Simulation summary

With ωB97X-D3(BJ), we obtain for gaseous HfCp2(NH2)2 (name: diamidobis(cyclopentadienyl)hafnium) an angle subtended at Hf by two N atoms of 105 degrees.